Computed values

According to r²SCAN, monoclinic Ga2O3 (+1.5% biaxial strain parallel to (010)) has a longest O bond length in the first coordination shell of 2.083 Å and a perpendicular strain ε_⊥ along the (010) normal of -0.861 %.